hexagonal niobium nitride (P-6m2), F interstitial migration, ∥ [001] (fastest axis), P_HF = P_H2 = 1 bar, dilute behavior assumed, formation of compound phases excluded
functional: r2SCAN+rVV10 + harmonic transition-state theory on rescaled r2SCAN geometries and vibrations
remark: not checked against measurements
log10 of the permeability in atoms/(m s) (100 °C): -66.3
log10 of the permeability in atoms/(m s) (400 °C): -29.0
log10 of the permeability in atoms/(m s) (800 °C): -11.6

c-silicon, Pt_Si-Al_Si pair, net spin moment: 0 μB for charge +1, 1 μB for charge 0
functional: DD-r2SCAN
remark: the carrier changes its orbital on the way; from an extrapolated curve; such barriers missed their lab check, and real ones can be far lower
classical capture barrier from the configuration-coordinate curves (hole capture at charge 0): 0.16 eV